First-principles data

* NiRh₂LaB (space group P4/mmm): HISS atomic volume 15 Å3/atom
* Ti2Pt2Ni2InAl (space group P-4m2), -0.5% uniaxial strain along [001]: DFT-r2SCAN DOS near EF (about ±0.2 eV) 0.746 states/eV per atom